Computed values

We ran r2SCAN+rVV10 on the reaction OH* + FC6H4NH2 → C6H5FN* + H2O on amorphous SiO2 with 4.1 OH per nm² (1.45 nm² cell) (remark: one patch of a glass that a learned potential made; the slab has a lower form) and found that its qB(reacting Si, TS) from Bader charge analysis is 3.32 e, its qB(reacting O, TS) from Bader charge analysis is -1.27 e, its qB(reacting N, TS) from Bader charge analysis is -1.47 e and its qB(reacting H, TS) from Bader charge analysis is 0.57 e.

We ran r2SCAN+rVV10 on the reaction [C6H4N3]* + MoO2Cl2 → Cl* + [C6H4N3]MoO2Cl at a full inhibitor layer of benzotriazole (bound by benzotriazole + NH2* → C6H4N3* + NH3; 3.4 per nm²) on amorphous Si₃N₄ surface with 4.3 NH₂ nm⁻² and 4.3 NH nm⁻² (slab cell with a surface area of 1.16 nm²) (remark: an unconfirmed saddle; one patch of a glass that a learned potential made; the slab has a lower form) and found that its qB(reacting Si, TS) from Bader charge analysis is 3.07 e, its qB(reacting N, TS) from Bader charge analysis is -0.13 e, its qB(reacting Mo, TS) from Bader charge analysis is 2.53 e and its qB(reacting Cl, TS) from Bader charge analysis is -0.72 e.